Simulation summary

formula; symmetry; functional; remark; net magnetic moment μ [μB per atom]
CuCo2O4; Imma, orthorhombic; r²SCAN; -; 0.00
CoTe; P63/mmc, hexagonal; r2SCAN+rVV10; -; 0.00
CoV3O8; Iba2, orthorhombic; r2SCAN+U; the magnetic order is undecided; 0.00
Fe4GeAs3; Pm, monoclinic; r²SCAN; -; 0.00
θ-CuAl2; -; revTPSS; -; 0.00
PrPd3S4; Pm-3n, cubic; r²SCAN; 4f moments left out; 0.00
VSi28C3; I-43m; B3LYP; -; 0.08
CdInON; Pca21; r²SCAN; -; 0.00
Hg3BeTe4; I-42m, tetragonal; HSE06+D3; -; 0.00
SrCu3Sb2; C2/m; r²SCAN; -; 0.00
Al15Si8SbSe8; C2, monoclinic; r2SCANh; -; 0.00
ScInTe3; Cmc21; r2SCAN+rVV10; -; 0.00
YAu2Si2; I4/mmm; LDA; -; 0.00
ordered LaBr0.25Cl0.75; I4/mmm, tetragonal; r2SCAN+rVV10; -; 0.00
alpha-GeSe; Pnma, orthorhombic; vdW-DF-cx; -; 0.00
NbAs; Fm-3m, cubic; r²SCAN; -; 0.00
α-Cs3Sb2Cl9; P-3m1; r2SCAN+rVV10; -; 0.00
Er3SbTe2; Immm, orthorhombic; r²SCAN; 4f moments left out; 0.00
Ag24(AsO4)(PO4)7; I23, cubic; r2SCANh; -; 0.00
PdCu2; P-3m1; r²SCAN; -; 0.00
LaEuMg4; F-43m; r2SCAN+rVV10; -; 0.00
half-Heusler ZrIrAs; -; r²SCAN; -; 0.00
Ni4Ga3Ge; R3, rhombohedral; GGA-PBEsol; -; 0.00
LaRhZn; Pnma, orthorhombic; r2SCAN+rVV10; -; 0.00
BiSc3S6; P21/m, monoclinic; r²SCAN; -; 0.00
In2Ti2O7; Fd-3m, cubic; r²SCAN; -; 0.00
YAgS2; R3m, rhombohedral; HSE06; -; 0.00
Ni2CuB; C2/m; r²SCAN; -; 0.00
Ca6N3HCl2; P-3m1; r2SCAN+rVV10; -; 0.00
UTaC2; R-3m; GGA-PBEsol; -; 0.00
Ga7AsSe20; Cm, monoclinic; rev-vdW-DF2; -; 0.00
CaHgO2; R-3m, rhombohedral; r2SCAN+rVV10; -; 0.00